Crystal  Symmetry  Functional  Electron mass (along a) [m_e]  Electron mass (along c) [m_e]  Electron mass (along b) [m_e]
orthorhombic GaSF  Pmn2₁, #31  r²SCAN+rVV10  0.26  0.48  0.68
orthorhombic CsLuZnS₃  Cmcm, #63  r²SCAN+rVV10  0.26  1.4  1.7